Computed values

cubic SnAl3Ni4 [Im-3m, no. 229] by PET-OMat-S (machine-learned potential) => volume 13.0 Å³ per atom
VS2, sheet, +3% uniaxial strain in its plane, at right angles to a shortest lattice vector, other dimensions held by PET-OMat-S (machine-learned potential) => energy relative to the unstrained cell 6.631 meV/atom, uniaxial stress, positive in tension 2.399 N/m
monoclinic WNbS4 [Cm, no. 8], biaxial ε∥ = +2.4%, (100) plane by optB88-vdW => density of states within about 0.2 eV of the Fermi level 0.442 states/eV per atom
orthorhombic AlCuTi2 [Cmmm, no. 65], +3.6% strain along the [100] axis, no transverse cell relaxation by rev-vdW-DF2 => density of states within about 0.2 eV of the Fermi level 1.149 states/eV per atom, mean Fermi velocity 2.734 10⁵ m/s